Computed values

amorphous SiO2 with 4.1×10¹⁴ OH/cm², reaction O-SiMe2(NMe2)* + H2O → O-SiMe2(OH)* + HNMe2 (co-reactant's ligand exchange; following O-H* + SiMe2(NMe2)2 → O-SiMe2(NMe2)* + HNMe2; the grafted Si is bonded to one O of the surface), 1.45 nm² cell by r2SCAN+rVV10 (remark: one patch of a glass that a learned potential made; the saddle covers only a later part of the step) -> difference in zero-point energy between the transition state and the adsorbed state 0.07 eV, ΔE_ZPE of the TS with respect to the separated reactants 0.19 eV
Si(100)-(2×1), with one Br on each dimer atom, etch step (*Si)SiBr3 → *SiBr + SiBr2(g) (SiBr2 leaving; once the site has reacted with 2 HBr), 1.18 nm² cell by r2SCAN+rVV10 (remark: includes the strain of a crowded layer) -> ΔZPE of the barrier -0.04 eV, ZPVE correction to the reaction energy to the isolated products -0.05 eV